Computed values

crystal & theory & remark & log10 of the forward rate constant in s⁻¹ (200 °C) & log10 of the forward rate constant in s⁻¹ (300 °C) & log10 of the forward rate constant in s⁻¹ (400 °C) & log10 of the backward rate constant in s⁻¹ (300 °C, per site at unit coverages) \\
\hline
ZnI$_{2}$(ads) → ZnI(ads) + I(ads) on the Mo(110) surface & harmonic transition-state theory on rev-vdW-DF2 & this method missed its lab check on barriers; a bond is so stretched that an adsorbate may be little more than its pieces & 11.8 & 11.9 & 11.9 & 8.4 \\